Calculated properties

TASK gives SnGe2SiTe8 (P-4) a calculated smallest direct gap of 1.266 eV.
evGW0@r²SCAN gives BeGaAlTe4 (I-4) (biaxially strained by +1.6% in the (001) plane) a calculated smallest direct gap of 2.634 eV.